Q: What does HSE06 on r2SCAN geometries give for an O atom (bonded to 3 In; 3.39 Å from the defect) at an O vacancy (charge 0; the missing O was bonded to 3 In and 1 Zn; nearest metals In at 1.5 Å, In at 2.0 Å, Zn at 2.8 Å, In at 2.8 Å and In at 3.3 Å) in InGaZnO$_{4}$ (amorphous, low density, 5.24 g/cm³) (remark: such values missed their lab check; a learned potential made the glass)?
A: The quadrupole coupling C_Q of ¹⁷O is 5.92 MHz.

Task: estimate the r²SCAN result for an O atom (bonded to 3 In; 3.77 Å from the defect) at an O vacancy (charge 0; the missing O was bonded to 2 In and 1 Zn; nearest metals Zn at 1.7 Å, In at 1.7 Å, In at 2.1 Å, In at 3.2 Å and In at 3.4 Å) in indium zinc oxide (amorphous, 1 In per 1 Zn) (remark: such values missed their lab check; a learned potential made the glass).
Answer: quadrupole coupling C_Q of ¹⁷O 5.37 MHz and field-gradient asymmetry η 0.51

Task: estimate the r²SCAN result for an O atom (bonded to 1 Ga and 2 Zn; to 1 In, 1 Ga and 2 Zn without the defect; 2.49 Å from the defect) at an O vacancy (charge 0; the missing O was bonded to 1 In, 1 Ga and 2 Zn; nearest metals In at 1.5 Å, Zn at 2.2 Å, Zn at 2.3 Å, Ga at 2.7 Å and Zn at 3.5 Å) in a-In–Ga–Zn–O with cation ratio In:Ga:Zn = 1:1:2 (remark: such values missed their lab check; a learned potential made the glass).
Answer: quadrupole coupling C_Q of ¹⁷O 4.83 MHz and field-gradient asymmetry η 0.47

Q: What does HSE06 on r2SCAN geometries give for an O atom (bonded to 1 In and 3 Zn at 1.97 to 2.13 Å) in amorphous In-Zn oxide (In:Zn = 1:5) (defect-free, quenched sample 1) (remark: such values missed their lab check; a learned potential made the glass)?
A: The quadrupole coupling C_Q of ¹⁷O is -2.53 MHz.

Task: estimate the HSE06 on r2SCAN geometries result for an O atom (bonded to 2 In and 1 Ga; 2.96 Å from the defect) at interstitial H (charge +1; as a hydroxyl; nearest metals In at 2.6 Å, In at 2.6 Å, Ga at 2.7 Å, In at 3.1 Å and Zn at 3.2 Å) in amorphous In-Ga-Zn oxide (In:Ga:Zn = 10:1:1) (remark: such values missed their lab check; a learned potential made the glass).
Answer: quadrupole coupling C_Q of ¹⁷O 5.43 MHz

Q: What does r2SCAN with semicore states give for an O atom (bonded to 3 In at 2.07 to 2.11 Å) in a-In–Ga–Zn–O with cation ratio In:Ga:Zn = 2:2:1 (quenched sample no. 8, free of defects) (remark: such values missed their lab check; a learned potential made the glass)?
A: The quadrupole coupling C_Q of ¹⁷O is 3.56 MHz.

Q: What does HSE06 on r2SCAN geometries give for an O atom (bonded to 3 Ga and 1 Zn; 3.24 Å from the defect) at interstitial H (charge +1; as a hydroxyl; nearest metals Ga at 2.4 Å, In at 2.4 Å, Zn at 2.5 Å, Ga at 2.6 Å and Ga at 2.9 Å) in a-In–Ga–Zn–O with cation ratio In:Ga:Zn = 2:3:1 (remark: such values missed their lab check; a learned potential made the glass)?
A: The quadrupole coupling C_Q of ¹⁷O is 2.41 MHz.

Task: estimate the r²SCAN result for an O atom (bonded to 2 In and 1 Ga; 2.89 Å from the defect) at interstitial H (charge +1; as a hydroxyl; nearest metals Zn at 2.4 Å, Zn at 2.5 Å, In at 2.8 Å, Ga at 3.0 Å and In at 3.1 Å) in a-In–Ga–Zn–O with cation ratio In:Ga:Zn = 2:1:2 (remark: such values missed their lab check; a learned potential made the glass).
Answer: quadrupole coupling C_Q of ¹⁷O 5.28 MHz and field-gradient asymmetry η 0.48

Q: What does HSE06 on r2SCAN geometries give for an O atom (bonded to 4 Zn; 3.67 Å from the defect) at an O vacancy holding one H (charge +1; as H on metal; the missing O was bonded to 1 Ga and 3 Zn; nearest metals Zn at 1.8 Å, Zn at 1.9 Å, Zn at 2.3 Å, Ga at 2.8 Å and Zn at 3.3 Å) in a-In–Ga–Zn–O with cation ratio In:Ga:Zn = 1:3:6 (remark: such values missed their lab check; a learned potential made the glass)?
A: The quadrupole coupling C_Q of ¹⁷O is 2.72 MHz.

Task: estimate the LAK on r2SCAN geometries result for an O atom (bonded to 1 In and 2 Ga at 1.84 to 2.24 Å) in a-In–Ga–Zn–O with cation ratio In:Ga:Zn = 1:3:2 (quenched sample no. 2, free of defects) (remark: such values missed their lab check; a learned potential made the glass).
Answer: quadrupole coupling C_Q of ¹⁷O 5.64 MHz

Q: What does r²SCAN give for an O atom (bonded to 3 In and 1 Ga; 3.23 Å from the defect) at an O vacancy (charge 0; the missing O was bonded to 1 In and 2 Ga; nearest metals Ga at 2.0 Å, In at 2.1 Å, Ga at 2.3 Å, In at 2.4 Å and In at 3.2 Å) in amorphous In-Ga oxide (In:Ga = 2:1) (remark: such values missed their lab check; a learned potential made the glass)?
A: The quadrupole coupling C_Q of ¹⁷O is -2.21 MHz and the field-gradient asymmetry η is 0.82.

Task: estimate the r2SCAN with semicore states result for an O atom (bonded to 1 In, 2 Ga and 1 Zn at 1.90 to 2.28 Å) in a-In–Ga–Zn–O with cation ratio In:Ga:Zn = 4:2:3 (quenched sample no. 1, free of defects) (remark: such values missed their lab check; a learned potential made the glass).
Answer: quadrupole coupling C_Q of ¹⁷O 1.93 MHz

Task: estimate the HSE06 on r2SCAN geometries result for an O atom (bonded to 1 Ga and 2 Zn; 2.77 Å from the defect) at an O vacancy holding one H (charge +1; as H on metal; the missing O was bonded to 2 In and 2 Zn; nearest metals Zn at 1.9 Å, In at 2.1 Å, In at 2.9 Å, Zn at 3.1 Å and Ga at 3.1 Å) in amorphous In-Ga-Zn oxide (In:Ga:Zn = 3:1:2) (remark: such values missed their lab check; a learned potential made the glass).
Answer: quadrupole coupling C_Q of ¹⁷O -4.67 MHz

Task: estimate the r²SCAN result for an O atom (bonded to 4 In at 2.15 to 2.23 Å) in a-In–Ga–Zn–O with cation ratio In:Ga:Zn = 3:1:1 (quenched sample no. 4, free of defects) (remark: such values missed their lab check; a learned potential made the glass).
Answer: quadrupole coupling C_Q of ¹⁷O 1.98 MHz and field-gradient asymmetry η 0.44

Task: estimate the HSE06 on r2SCAN geometries result for an O atom (bonded to 1 In, 1 Ga and 1 Zn at 1.87 to 2.10 Å) in a-In–Ga–Zn–O with cation ratio In:Ga:Zn = 2:1:1 (quenched sample no. 4, free of defects) (remark: such values missed their lab check; a learned potential made the glass).
Answer: quadrupole coupling C_Q of ¹⁷O 3.83 MHz

Task: estimate the HSE06 on r2SCAN geometries result for an O atom (bonded to 3 In and 1 Zn; 3.50 Å from the defect) at an O vacancy (charge 0; the missing O was bonded to 1 In and 2 Ga; nearest metals Ga at 1.4 Å, In at 1.9 Å, Ga at 2.0 Å, In at 3.5 Å and In at 3.6 Å) in a-In–Ga–Zn–O with cation ratio In:Ga:Zn = 4:1:1 (remark: such values missed their lab check; a learned potential made the glass).
Answer: quadrupole coupling C_Q of ¹⁷O 3.03 MHz